Q: What does PBEsol give for GaThO in Cmcm?
A: The magnetic moment is 0.0 μB/atom.

Task: estimate the r²SCAN, against HSE06's band edges result for Te on I's site in KSr4P2I3 in P-3m1.
Answer: ionization energy of the deepest defect level, measured from the nearer band edge 0.53 eV, acceptor CTL w.r.t. VBM 0.53 eV and classical capture barrier 1.95 eV

Q: What does r²SCAN give for Na2AgZn2TaO6 in C2/m?
A: The G is 44 GPa and the Young's modulus E is 118 GPa.

Q: What does HSE06 give for rhombohedral RbDyTe₂ in R-3m (remark: 4f levels left out)?
A: The calculated energy band gap is 1.9 eV.

Task: estimate the r²SCAN result for monoclinic Na₃Ga(HPO₄)(PO₄)(OH) in C2/m.
Answer: V/N 11 Å³ per atom

Q: What does r²SCAN give for rhombohedral MgPtAl₂O₆ in R3?
A: The V/N is 10 Å³ per atom.

Task: estimate the r²SCAN result for tetragonal Ti₂Al₅Ge in P-4m2.
Answer: V/N 15 Å³ per atom

Q: What does r²SCAN give for tetragonal Mg₂TiRu₂ in I4/mmm?
A: The formation energy is -0.3 eV per atom.